DFT results

formula, space group, theory, result
manganese platinum oxide (MnPtO₄), I4₁md, r2SCAN+U, density 8.63 g/cm³
intermetallic CaIrGaSn, Amm2, DFT-r2SCAN, interband ε2 (0.5 eV) 50; interband ε2 (0.75 eV) 39; interband ε2 (1 eV) 24; interband ε2 (1.25 eV) 19; interband ε2 (1.5 eV) 19; interband ε2 (2 eV) 13
barium palladium plutonium sulfide (BaPdPu₂S₄), Cmcm, DFT-r2SCAN, site moments (Pd) -0.10 μB; site moments (Pu) 4.74 μB
magnesium scandium fluoride (MgSc₂F₈), C2/m, DFT-r2SCAN, mean electron mass 7.30 m_e
Cr2Ni6Pt, C2/m, DFT-r2SCAN, shear modulus 96.7 GPa; Young's modulus 250 GPa; Poisson ratio 0.29; density 10.4 g/cm³; hydrostatic bulk modulus 198 GPa; universal anisotropy index 0.92
cobalt palladium silicide (Co₂PdSi₂), P4/mbm, DFT-r2SCAN, nearest neighbours (Co–Si) 2.34 Å; nearest neighbours (Pd–Si) 2.52 Å
lanthanum nickel iridium germanide (LaNiIrGe₂), P4/nmm, DFT-r2SCAN, nearest neighbours (Ni–Ge) 2.42 Å; nearest neighbours (Ir–Ge) 2.50 Å; nearest neighbours (La–Ge) 3.19 Å
intermetallic Ta₆VAl, Pm3̄, DFT-r2SCAN, colour CIELAB (L*) 82; colour CIELAB (a*) 1; colour CIELAB (b*) 2; colour CIELAB (C*) 2
sodium lithium chloride (Na₄LiCl₅), C2/m, DFT-r2SCAN, mean Bader charge (Na) 0.88 e; mean Bader charge (Li) 0.92 e; mean Bader charge (Cl) -0.89 e
Sr5Ag3, I4/mcm, DFT-r2SCAN, "electrons per atom (filled shells, Ag 4d) 9.9; band centre from the Fermi level (filled shells, Ag 4d) -4.90 eV"
ZrPd9Te2, P4/mmm, DFT-r2SCAN, permittivity at 633 nm (ε1) 6.1; permittivity at 633 nm (ε2) 23
Fe2V3O8, Cmc21, DFT-HSE06, calculated least direct gap 1.72 eV
C₁₈H₁₄Cl₂N₂Pd, C2/c, r2SCAN+rVV10, field gradient Vzz (N) -3.79 ×10²¹ V/m²; field gradient's asymmetry (N) 0.23; quadrupole coupling size (N) 1.87 MHz; highest NQR line (N) 1.51 MHz; field gradient Vzz (Cl) 18.5 ×10²¹ V/m²; field gradient's asymmetry (Cl) 0.15
strontium lead telluride (Sr₃PbTe₄), Pmmm, r2SCAN+rVV10, distance to the next valence band 0.03 eV
Y2Pt4InSn3, P-4m2, DFT-r2SCAN, interband ε2 (3 eV) 10; interband ε2 (5 eV) 7.2
C₃H₇ClN₆, C2/m, DFT-r2SCAN, r2SCAN gap without the coupling 4.42 eV